r2SCAN-D4/SMD//B3LYP-D4 run on wet chemical oxidation of the Si-Si bond of Si(OH)F2-SiH3 (Si cluster model) with aqueous H2O2, 3 additional explicit water molecules, 1 M etchant, stepwise oxidation (remark: this method missed its lab check) finished: ΔG‡ at 25 °C (maximum rise in G from the reactants or any prior minimum) = 30.3 kJ/mol, decadic logarithm of the Eyring–Polanyi rate per bond in s⁻¹ at 25 °C with etchant at 1 mol dm⁻³ = 7.5
DLPNO-CCSD(T)/CBS//B3LYP-D4 plus ωB97M-V/SMD solvation run on aqueous cleavage of the Si-C bond of Si(OH)3-CH2OH (a cluster model of a low-k film, as made or after a plasma) by water, model with 3 extra explicit waters, reacting associatively in pure water (remark: this method missed its lab check) finished: ΔG‡ at 25 °C (maximum rise in G from the reactants or any prior minimum) = 176.4 kJ/mol, log10 of the pseudo-first-order Eyring rate constant per bond in s⁻¹ at 25 °C in pure water = -18.1
DLPNO-CCSD(T)/CBS//B3LYP-D4 plus ωB97M-V/SMD solvation run on the aqueous cleavage of the Ge-O bond of GeH3-OH by HF with H3O⁺, 3 further explicit waters, etchant at 1 mol/L, its parts already together, associative path (remark: this method missed its lab check; rough, as its top isn't a saddle) finished: ΔG‡ at 25 °C (maximum rise in G from the reactants or any prior minimum) = 15.6 kJ/mol, lg(k/s⁻¹) per bond from Eyring theory at 25 °C and c(preassociated etchant) = 1 mol/L = 10.1
PBE0-D3(BJ)/SMD//B3LYP-D4 run on aqueous oxidation of the Si-H bond of Si(SiH3)3-H (a cluster model of silicon) by H2O2 with H3O⁺, microsolvated by 3 additional waters, 1 M etchant with its components preassociated, oxidation in a single step (remark: this method missed its lab check) finished: ΔG‡ at 25 °C (maximum rise in G from the reactants or any prior minimum) = 115.2 kJ/mol, lg(k/s⁻¹) per bond from Eyring theory at 25 °C and c(preassociated etchant) = 1 mol/L = -7.4
r2SCAN-D4/SMD//B3LYP-D4 run on HF2⁻ attack on SiCl(OH)2-Cl in water leading to Si–Cl cleavage, extra explicit waters: 3, etchant: 1 M, mechanism: associative (remark: this method missed its lab check) finished: ΔG‡ at 25 °C (maximum rise in G from the reactants or any prior minimum) = 32.4 kJ/mol, decadic logarithm of the Eyring–Polanyi rate per bond in s⁻¹ at 25 °C with etchant at 1 mol dm⁻³ = 7.1
r2SCAN-D4/SMD//B3LYP-D4 run on aqueous cleavage of the Si-O bond of SiF-O at a corner of the cage Si4O6, whose other corners bear H (a cluster model of SiO2) by acid hydrolysis with H3O⁺, extra explicit waters: 3, etchant: 1 M, mechanism: associative (remark: this method missed its lab check; probably too high, as the hydronium must stay beside the bond) finished: ΔG‡ at 25 °C (maximum rise in G from the reactants or any prior minimum) = 59.7 kJ/mol, decadic logarithm of the Eyring–Polanyi rate per bond in s⁻¹ at 25 °C with etchant at 1 mol dm⁻³ = 2.3
LC-ωPBE-D3(BJ)/SMD//B3LYP-D4 run on Si-C hydrolysis step in acidic wet etching of low-k OSG (modeled by the Si(OSiH3)3-CH3 cluster) with aqueous H3O⁺, direct reaction in 1 M etchant without forming an adduct, 3 extra explicit solvent waters (remark: this method missed its lab check; probably too high, as the hydronium must stay beside the bond) finished: ΔG‡ at 25 °C (maximum rise in G from the reactants or any prior minimum) = 201.2 kJ/mol, decadic logarithm of the Eyring–Polanyi rate per bond in s⁻¹ at 25 °C with etchant at 1 mol dm⁻³ = -22.5
ωB97M-V/SMD//B3LYP-D4 run on H3PO4 attack on Ga(OH)2(H2O)–OSn(OH)3 with rupture of the Ga–O bond in aqueous solution (molecular model of indium, gallium, zinc or tin oxides such as IGZO or ITO), 3 additional explicit H₂O, etchant at 1 mol L⁻¹, path starting with binding of the new group at the metal center (remark: this method missed its lab check; rough, as its top isn't a saddle; the metal has fewer neighbors than in many solids, so may react far more easily than its film; the metal may hold too few waters; ωB97M-V's barriers on metals are below measured ones; forms with a further bridge, which can be much lower, were left out) finished: ΔG‡ at 25 °C (maximum rise in G from the reactants or any prior minimum) = 42.5 kJ/mol, decadic logarithm of the Eyring–Polanyi rate per bond in s⁻¹ at 25 °C with etchant at 1 mol dm⁻³ = 5.3
ωB97M-V/SMD//B3LYP-D4 run on Si–Si bond scission in Si(GeH3)2(OH)-SiH3 (SiGe cluster model) by aqueous F⁻, 3 additional explicit water molecules, 1 M etchant, associative pathway, not the lowest path found (remark: this method missed its lab check) finished: ΔG‡ at 25 °C (maximum rise in G from the reactants or any prior minimum) = 69.6 kJ/mol
PBE0-D3(BJ)/SMD//B3LYP-D4 run on Si-Si bond breaking by H2O with the aid of F⁻(aq) for silicon modeled as a SiH2(SiH3)-SiH3 cluster, direct reaction in 1 M etchant without forming an adduct, 3 extra explicit solvent waters (remark: this method missed its lab check; rough, as its top isn't a saddle) finished: ΔG‡ at 25 °C (maximum rise in G from the reactants or any prior minimum) = 114.4 kJ/mol, decadic logarithm of the Eyring–Polanyi rate per bond in s⁻¹ at 25 °C with etchant at 1 mol dm⁻³ = -7.3
LC-ωPBE-D3(BJ)/SMD//B3LYP-D4 run on the aqueous cleavage of the Ti-N bond of Ti(NH2)3-NHTi(NH2)3 (a cluster model of a nitrogen-rich nitride of Ti) by F⁻, 3 further explicit waters, etchant at 1 mol/L, a path on which the metal first binds the new group (remark: this method missed its lab check; rough, as its top isn't a saddle; the metal has fewer neighbors than in many solids, so may react far more easily than its film; the metal may hold too few waters; ωB97M-V's barriers on metals are below measured ones; forms with a further bridge, which can be much lower, were left out) finished: ΔG‡ at 25 °C (maximum rise in G from the reactants or any prior minimum) = 39.2 kJ/mol, decadic logarithm of the Eyring–Polanyi rate per bond in s⁻¹ at 25 °C with etchant at 1 mol dm⁻³ = 5.9
LC-ωPBE-D3(BJ)/SMD//B3LYP-D4 run on attack of H2O2 on the oxidized niobium nitride surface model NbO(OH)2-NHNbO(OH)2 in water that cleaves Nb–N and leaves O–O intact, 3 additional explicit H₂O, etchant at 1 mol L⁻¹, path starting with binding of the new group at the metal center (remark: this method missed its lab check; rough, as its top isn't a saddle; the metal has fewer neighbors than in many solids, so may react far more easily than its film; the metal may hold too few waters; ωB97M-V's barriers on metals are below measured ones; forms with a further bridge, which can be much lower, were left out) finished: effective activation Gibbs energy at 25 °C (maximum rise above the lowest preceding minimum, reactants and off-path minima included) = 39.9 kJ/mol, decadic logarithm of the Eyring–Polanyi rate per bond in s⁻¹ at 25 °C with etchant at 1 mol dm⁻³ = 5.8
r2SCAN-D4/SMD//B3LYP-D4 run on rupture of the Si–N linkage upon OH⁻ attack on SiF3–N(SiH3)2 (a molecular model of silicon nitride) in aqueous media, 3 additional explicit water molecules, 1 M etchant, associative pathway, not the lowest path found (remark: this method missed its lab check; rough, as a constrained structure stands in for a saddle; ωB97M-V's Si-N barriers are far below those from measured etch rates) finished: ΔG‡ at 25 °C (maximum rise in G from the reactants or any prior minimum) = 71.9 kJ/mol
LC-ωPBE-D3(BJ)/SMD//B3LYP-D4 run on hydrolysis of the Si–N bond in the SiCN cluster model Si(OH)3-N(CH3)2 by H2O in aqueous solution, model with 3 extra explicit waters, reacting associatively in pure water (remark: this method missed its lab check; ωB97M-V's Si-N barriers are far below those from measured etch rates) finished: ΔG‡ at 25 °C (maximum rise in G from the reactants or any prior minimum) = 50.5 kJ/mol, log10 of the pseudo-first-order Eyring rate constant per bond in s⁻¹ at 25 °C in pure water = 3.9
ωB97M-V/C-PCM//B3LYP-D4 run on aqueous-phase oxidation of SiF3-H at the Si-H bond by the HO2⁻ anion, 3 additional explicit water molecules, 1 M etchant, stepwise oxidation (remark: this method missed its lab check; probably too high, as this functional overestimates saddles with a long O-O bond) finished: effective activation Gibbs energy at 25 °C (maximum rise above the lowest preceding minimum, reactants and off-path minima included) = 88.5 kJ/mol, decadic logarithm of the Eyring–Polanyi rate per bond in s⁻¹ at 25 °C with etchant at 1 mol dm⁻³ = -2.7
r2SCAN-D4/SMD//B3LYP-D4 run on hydrolysis of the Si–N bond in the SiBN cluster model Si(OH)3-NHBH2 by H2O in aqueous solution, direct mechanism in pure water, no adduct, 3 extra explicit H2O, alternative to the lowest-energy path found (remark: this method missed its lab check; ωB97M-V's Si-N barriers are far below those from measured etch rates) finished: ΔG‡ at 25 °C (maximum rise in G from the reactants or any prior minimum) = 97.3 kJ/mol
ωB97M-V/C-PCM//B3LYP-D4 run on the aqueous cleavage of the Si-Ge bond of Si(GeH3)(OH)2-GeH3 (a cluster model of SiGe) by NH2O⁻, 3 further explicit waters, etchant at 1 mol/L, associative path (remark: this method missed its lab check; ωB97M-V's barriers for Ge and SiGe are far above those from measured etch rates) finished: ΔG‡ at 25 °C (maximum rise in G from the reactants or any prior minimum) = 45.6 kJ/mol, decadic logarithm of the Eyring–Polanyi rate per bond in s⁻¹ at 25 °C with etchant at 1 mol dm⁻³ = 4.8
LC-ωPBE-D3(BJ)/SMD//B3LYP-D4 run on rupture of the Si–N linkage upon H2PO4⁻ attack on Si(OH)3–N(SiH3)2 (a molecular model of silicon nitride) in aqueous media, 3 additional explicit water molecules, 1 M etchant, associative pathway, not the lowest path found (remark: this method missed its lab check; ωB97M-V's Si-N barriers are far below those from measured etch rates) finished: ΔG‡ at 25 °C (maximum rise in G from the reactants or any prior minimum) = 63.1 kJ/mol
LC-ωPBE-D3(BJ)/SMD//B3LYP-D4 run on Si–O bond cleavage in Si(OH)F2-OSiH3 (a cluster model of SiO2) by F⁻ in aqueous solution, 3 additional explicit water molecules, 1 M etchant, associative pathway, not the lowest path found (remark: this method missed its lab check; rough, as a constrained structure stands in for a saddle) finished: ΔG‡ at 25 °C (maximum rise in G from the reactants or any prior minimum) = 67.3 kJ/mol
ωB97M-V/C-PCM//B3LYP-D4 run on HF2⁻-induced splitting of Si(OH)3-GeH3 (SiGe model cluster) at its Si–Ge bond under aqueous conditions, extra explicit waters: 3, etchant: 1 M, mechanism: associative (remark: this method missed its lab check; ωB97M-V's barriers for Ge and SiGe are far above those from measured etch rates) finished: ΔG‡ at 25 °C (maximum rise in G from the reactants or any prior minimum) = 43.0 kJ/mol, decadic logarithm of the Eyring–Polanyi rate per bond in s⁻¹ at 25 °C with etchant at 1 mol dm⁻³ = 5.3
ωB97M-V/SMD//B3LYP-D4 run on hydrolysis of the Ge–Si bond in the SiGe cluster model Ge(SiH3)(OH)2-SiH3 by H2O in aqueous solution, direct mechanism in pure water, no adduct, 3 extra explicit H2O, alternative to the lowest-energy path found (remark: this method missed its lab check; ωB97M-V's barriers for Ge and SiGe are far above those from measured etch rates) finished: ΔG‡ at 25 °C (maximum rise in G from the reactants or any prior minimum) = 160.1 kJ/mol
ωB97M-V/SMD//B3LYP-D4 run on the aqueous cleavage of the Si-N bond of SiH(NH2)2-NHSiH3 (a cluster model of hydrogen-rich nitride or polysilazane) by water (helped by H3PO4), 3 further explicit waters, etchant at 1 mol/L, associative path (remark: this method missed its lab check; probably overstates the barrier, as another protonated group would leave first; ωB97M-V's Si-N barriers are far below those from measured etch rates) finished: effective activation Gibbs energy at 25 °C (maximum rise above the lowest preceding minimum, reactants and off-path minima included) = 68.8 kJ/mol, decadic logarithm of the Eyring–Polanyi rate per bond in s⁻¹ at 25 °C with etchant at 1 mol dm⁻³ = 0.7
ωB97M-V/SMD//B3LYP-D4 run on Si–O bond scission by water in the aqueous phase for silicon oxynitride modeled as the Si(NH2)2(OH)-OSiH3 cluster, associative mechanism in pure water, 3 extra explicit H2O, alternative to the lowest-energy path found (remark: this method missed its lab check) finished: ΔG‡ at 25 °C (maximum rise in G from the reactants or any prior minimum) = 69.8 kJ/mol
ωB97M-V/C-PCM//B3LYP-D4 run on the aqueous oxidation of the Si-H bond of SiH(GeH3)F-H (a cluster model of SiGe) by H2O2, 3 further explicit waters, etchant at 1 mol/L, multistep oxidation (remark: this method missed its lab check) finished: ΔG‡ at 25 °C (maximum rise in G from the reactants or any prior minimum) = 105.7 kJ/mol, decadic logarithm of the Eyring–Polanyi rate per bond in s⁻¹ at 25 °C with etchant at 1 mol dm⁻³ = -5.7